Pu2O3 (P-3m1), (0001) surface, 11.7 Å film | LDA+U (remark: doubtful) | vacuum work function: 4.37 eV